Calculated properties

At the PET-OMAD-S (machine-learned potential) level, a Pb-on-Sn substitution in Pt<sub>9</sub>Sn<sub>2</sub>Zn (P4/mmm) (site fraction 1/8) shows a ΔE<sub>sub</sub> of 1.28 eV. According to r²SCAN+rVV10, an Au-on-Pd substitution in Ge<sub>2</sub>PdY (C2/m) (site fraction 1/8) (remark: doubtful: it includes the strain energy of another functional's geometry) has a ΔE<sub>sub</sub> of 0.87 eV. At the PBEsol level, a Sn-on-Si substitution in gupeiite (Fe<sub>3</sub>Si) (site fraction 1/8) shows a lattice constant a of 5.580 Å, a ⟨d<sub>NN</sub>⟩ (dopant site, 8-fold coordination) of 2.515 Å and a ΔV<sub>atom</sub>/V<sub>atom</sub> of 2.874 %. According to r²SCAN, the (10-11) surface of Li2ZrF6 (P-31m) (9.5 Å film) has an electron affinity of 3.19 eV. At the optB86b-vdW level, AlNTi<sub>2</sub> MAX phase shows a density of states within about 0.4 eV of the Fermi energy of 0.450 states/eV per atom. At the r²SCAN level, the (100) facet of In<sub>3</sub>MgSr (I-4m2) (4.7 Å thick layer) shows a surface formation energy of 0.71 J/m². According to HSE03, FeGe<sub>3</sub>Mn<sub>4</sub> (P-31m) has a density of states within about 0.4 eV of the Fermi energy of 0.325 states/eV per atom, a spin polarization near E<sub>F</sub> of -23.92 % and a largest single-site spin moment (m<sub>max</sub>) of 3.798 Bohr magnetons. According to PBEsol+D3(BJ), a freestanding sheet of I<sub>6</sub>Li<sub>2</sub>Te (R-3) (2 monolayers) has a VBM depth below vacuum of 6.42 eV. According to HSE06, a neutral F vacancy (site 1 of 2) in NaNiF3 (Cmcm) (30-atom cell) (remark: not the ground state) has a calculated highest occupied to lowest unoccupied eigenvalue gap of 1.948 eV, a total spin magnetic moment of the cell of 11 Bohr magnetons and a largest single-site spin moment (m<sub>max</sub>) of 1.787 Bohr magnetons. According to LDA, the (001) facet of AgInSn<sub>3</sub> (C2/m) (11.6 Å thick layer) (remark: doubtful: it includes the strain energy of another functional's geometry) has a surface formation energy of 0.49 J/m². At the r²SCAN level, the (001) facet of CuInMg<sub>4</sub> (C2/c) (9.9 Å thick layer) shows a surface formation energy of 0.88 J/m². According to PET-OMAD-S (machine-learned potential), a neutral Te monovacancy in GaSc<sub>5</sub>Te<sub>4</sub> (I4/m) (30-atom supercell, elemental reference states) has an E<sub>f</sub> of 3.76 eV. According to HSE06, P substituting for O (site 3 of 3) in MgSeO4 (Pnma) (1 in 32) has a calculated largest E<sub>g</sub> near the Fermi energy of 2.463 eV, a calculated highest occupied to lowest unoccupied eigenvalue gap of 2.463 eV, a total spin magnetic moment of the cell of 1 Bohr magnetons and a largest single-site spin moment (m<sub>max</sub>) of 0.422 Bohr magnetons. At the r²SCAN level, a freestanding sheet of Bi<sub>2</sub>I<sub>2</sub>STe shows a lattice constant a of 4.289 Å, a unit-cell edge length b of 7.568 Å and a z<sub>max</sub> − z<sub>min</sub> of the atomic positions of 3.913 Å. According to vdW-DF3-opt1, Au<sub>8</sub>Rh (I4/mmm) (remark: doubtful: it includes the strain energy of another functional's geometry) has an E<sub>f</sub> of 0.05 eV/atom. At the PBEsol level, a S-on-Se substitution in Pb<sub>2</sub>SeTe (Pmm2) (site fraction 1/8) shows a ΔE<sub>sub</sub> of 0.12 eV. According to HSE06, a thin film exposing the (100) face of Al<sub>8</sub>W<sub>3</sub> (film thickness ca. 13 Å, Miller indices {320} in the underlying tetragonal lattice, Cu substitution at the outermost Al positions) has a WF of 4.34 eV. According to HSE06, a K-on-Rb substitution (next to 1 S and 5 Se) in Rb<sub>2</sub>SSb<sub>2</sub>Se<sub>3</sub> (P1) (site fraction 1/8) has a lattice constant a of 6.809 Å, a unit-cell edge length b of 6.964 Å, a length of lattice vector c of 7.154 Å, a ⟨d<sub>NN</sub>⟩ (dopant site, 6-fold coordination) of 3.436 Å and a ΔV<sub>atom</sub>/V<sub>atom</sub> of -1.161 %. At the HSE06 level, the (110) facet of PbSe<sub>2</sub>Sr (P4/mmm) (12.3 Å thick layer) shows a mean nearest-neighbor separation of 2.980 Å, a film thickness measured between the outermost atomic centers of 9.369 Å and a smallest interatomic separation of 2.866 Å. At the optB88-vdW level, a freestanding sheet of PtSSe (R-3m) (2 monolayers) shows a cleavage energy E<sub>cl</sub> of 0.57 J/m². According to PET-OMAD-S (machine-learned potential), Al<sub>6</sub>HfSc<sub>3</sub>Zn<sub>2</sub> (R3m) has an E<sub>f</sub> of -0.46 eV/atom. At the HSE06 level, the (10-10) facet of Ni<sub>2</sub>SnZr (P6<sub>3</sub>/mmc) (3.7 Å thick layer) (remark: doubtful: it includes the strain energy of another functional's geometry) shows a surface formation energy of 2.21 J/m². According to TM, a neutral In monovacancy (site 2 of 2) in In<sub>2</sub>N<sub>3</sub>Sc (P3m1) (supercell size: 24 atoms) has a total spin magnetic moment of the cell of 3 Bohr magnetons and a largest single-site spin moment (m<sub>max</sub>) of 0.489 Bohr magnetons. According to PBEsol+SOC, the (001) facet of NiTi<sub>2</sub> (I4/mmm) (14.4 Å thick layer) has a WF of 3.90 eV. According to r²SCAN+rVV10, a Pd-on-Ir substitution in L12 Ir<sub>3</sub>Ti (Pm-3m) (site fraction 1/24) (remark: doubtful: it includes the strain energy of another functional's geometry) has a ΔE<sub>sub</sub> of 0.36 eV. According to r²SCAN+rVV10, TiMnRhSn (F-43m) (remark: doubtful: the cells may be in different spin or electronic states, so their differences needn't come from the stated change) has a calculated highest occupied to lowest unoccupied eigenvalue gap of 0.194 eV. According to PBEsol, a neutral vanadium antisite on the Al site in AlV<sub>3</sub>W<sub>2</sub> (P4/mmm) (supercell size: 24 atoms) has a density of states within about 0.4 eV of the Fermi energy of 0.903 states/eV per atom. At the r²SCAN+D3(BJ) level, a Sr-on-Lu substitution in fergusonite LuNbO<sub>4</sub> (site fraction 1/4) shows a total spin magnetic moment of the cell of 1 Bohr magnetons and a largest single-site spin moment (m<sub>max</sub>) of 0.118 Bohr magnetons. According to MACE-MPA-0 (machine-learned potential), Ca<sub>2</sub>GeP<sub>2</sub> (Cmc2<sub>1</sub>) (remark: doubtful: the cell is unstable against strain in DFT) has a Hill shear modulus of 24.97 GPa, a Young's modulus (Voigt–Reuss–Hill average) of 64.55 GPa, a Poisson's ratio from the Hill-averaged bulk and shear moduli of 0.292, a longitudinal wave speed c<sub>L</sub> in a polycrystal of 5.213 km/s, a transverse acoustic velocity v<sub>T</sub> in polycrystalline form of 2.824 km/s and a θ<sub>D</sub> from elastic constants of 331.0 K. At the r²SCAN level, a Cu-on-Ni substitution in Al<sub>5</sub>NiRu<sub>4</sub> (P4/mmm) (site fraction 1/4) shows a density of states within about 0.4 eV of the Fermi energy of 0.584 states/eV per atom. At the HSE12 level, a neutral Co monovacancy in Co<sub>2</sub>V<sub>2</sub>Zn (P4/mbm) (supercell size: 30 atoms) shows a density of states within about 0.4 eV of the Fermi energy of 0.320 states/eV per atom. At the PBEsol level, Ca2AgCu3P4 (P-4m2) shows a density of states within about 0.4 eV of the Fermi energy of 0.304 states/eV per atom, a Hill shear modulus of 36.30 GPa, a Young's modulus (Voigt–Reuss–Hill average) of 97.20 GPa, an elastic stiffness constant C<sub>11</sub> of 132.3 GPa, an elastic stiffness constant C<sub>12</sub> of 79.63 GPa and an elastic stiffness constant C<sub>13</sub> of 81.37 GPa.